Computed values

r²SCAN predicts that orthorhombic B7Be (Ima2) has a density ρ of 2.35 g/cm3, an E_hull (compound itself excluded from the hull) of 12 meV per atom and a cohesion energy of 5.97 eV/atom. r2SCAN+rVV10 predicts that monoclinic AuCl3Cs (C2/m) has a density ρ of 4.77 g/cm3, an E_hull (compound itself excluded from the hull) of 49 meV per atom and a cohesion energy of 2.98 eV/atom.